[HSE03+SOC] AgPdAl3 (space group P3m1) (remark: doubtful: it includes the strain energy of another functional's geometry): energy of mixing from Ag2Al3 and Pd2Al3 in the P-3m1 structure = -43.26 meV/atom